First-principles data

According to PBEsol, HfZr<sub>2</sub>SiC<sub>4</sub> (space group P3m1) has a calculated largest eigenvalue gap in the neighborhood of the Fermi level of 0.612 eV and a calculated HOMO-LUMO energy gap ΔE<sub>HL</sub> of 0.612 eV.
At the r2SCAN+D3(BJ)-ATM level, sodium-site magnesium (site 1 of 2) in sodium tetrathiotantalate (space group I-42m) (site fraction 1/15) shows a calculated largest eigenvalue gap in the neighborhood of the Fermi level of 2.836 eV and a calculated HOMO-LUMO energy gap ΔE<sub>HL</sub> of 0.080 eV.
At the HSE06 level, tellurium-site selenium in Mg<sub>2</sub>Cd<sub>2</sub>S<sub>3</sub>Te (space group P3m1) (site fraction 1/4) shows a calculated largest eigenvalue gap in the neighborhood of the Fermi level of 1.300 eV and a calculated HOMO-LUMO energy gap ΔE<sub>HL</sub> of 1.300 eV.
At the DSH level, a neutral vacancy on the mercury sublattice in magnesium mercury iodide MgHgI<sub>2</sub> (space group P6<sub>3</sub>/mmc) (supercell of 32 atoms) shows a calculated largest eigenvalue gap in the neighborhood of the Fermi level of 4.552 eV and a calculated HOMO-LUMO energy gap ΔE<sub>HL</sub> of 4.552 eV.
At the SCAN+rVV10 level, Cs2MoF6 (space group P-3m1) shows a calculated largest eigenvalue gap in the neighborhood of the Fermi level of 3.923 eV and a calculated HOMO-LUMO energy gap ΔE<sub>HL</sub> of 0.700 eV.
At the r2SCAN level, InAl7N8 (space group Pm) shows a calculated largest eigenvalue gap in the neighborhood of the Fermi level of 3.163 eV and a calculated HOMO-LUMO energy gap ΔE<sub>HL</sub> of 3.163 eV.
According to r2SCAN, Hf substituting for V in NbVO5 (space group Pnma) (1 in 4) (remark: doubtful) has a calculated largest eigenvalue gap in the neighborhood of the Fermi level of 2.195 eV.
According to HSE06, a neutral vacancy on the scandium sublattice in ScMoO<sub>4</sub>F (space group C2/m) (supercell of 28 atoms) has a calculated largest eigenvalue gap in the neighborhood of the Fermi level of 2.406 eV, a calculated HOMO-LUMO energy gap ΔE<sub>HL</sub> of 1.957 eV, a total spin magnetic moment of the cell of 3 Bohr magnetons and a maximum site-projected spin moment of 0.811 Bohr magnetons.